DFT results

- SrSiNb2O8 (C2/m, No. 12): HSE06 wavenumber of the lowest-lying optical phonon at the Brillouin zone centre (negative if imaginary) 68.10 cm^-1
- CoSi2 (I4/mcm, No. 140), at 1.5 gigapascals: GFN1-xTB (tight binding) wavenumber of the lowest-lying optical phonon at the Brillouin zone centre (negative if imaginary) 83.52 cm^-1